Simulation summary

Formula; Space group; Method; Computed band gap [eV]
RbAsS3; Immm; HSE06 hybrid DFT; 2.22
Sn8MnCs8I7O48; P312; r²SCANh; 1.59
Mg2YCa4LiS8; C2/m; DD-r²SCANH with spin-orbit coupling; 4.03
Ag15Al7Cm[BO3(OH)](BO4)7; P1; HSE06 hybrid DFT; 2.36